DFT results

The etch step (*Si)(*SiH)2SiH + HF(g) + H2O(g) → (*SiH)2SiHF + *SiH + H2O(g) (HF breaking the Si-Si back bond, with H2O as the proton's relay) on (110)-oriented silicon in which every top surface atom carries one H atom (1.25 nm² cell) was studied in r²SCAN+rVV10 (remark: the saddle covers only part of the step), where its ZPE correction to the activation energy from the adsorbed state equals 0.03 eV and its zero-point vibrational energy (ZPVE) contribution to the transition state energy relative to isolated reactants equals 0.17 eV.

The reaction O-H* + SiMe3Cl → O-SiMe2Cl* + CH4 (first ligand exchange) on hydroxylated α-cristobalite SiO2(101) with 4.9 single silanols per nm² (1.63 nm² cell) was studied in r²SCAN+rVV10 (remark: other bonds change too), where its zero-point energy correction to the activation energy from the adsorbed state equals -0.09 eV, its zero-point vibrational energy (ZPVE) correction to the TS energy, relative to the separated reactants equals -0.06 eV and its zero-point energy correction to the reaction energy from the separated reactants to the separated products equals -0.02 eV.